DFT results

clean Cu(111) surface, surface Cu atom (bonded to H and 9 Cu, and to Si of the adsorbate; 0.1 Å above the adsorbate-free surface's top heavy atom) beside reacted SiH3(NiPr2) (split into C6H16NSi (on Cu) and H (on Cu)), coverage 1.14 per nm² by r2SCAN on r2SCAN+rVV10 geometries (remark: other products may be lower) => Q_Bader of Cu (ground state) 0.04 e, q_Bader(Cu) with the core hole (hole charge included) 0.55 e
extra Cu atom in low-density amorphous SiO2, charge +1, mean over cells by DFT-r2SCAN (remark: the glass is a bond-switching model) => q_Bader(Cu) at the migration saddle 0.74 e, total magnetic moment at the transition state of migration 0 μB, nearest-neighbor distance of Cu at the transition state of migration 1.97 Å, deformation energy of the glass at the diffusion transition state 0.59 eV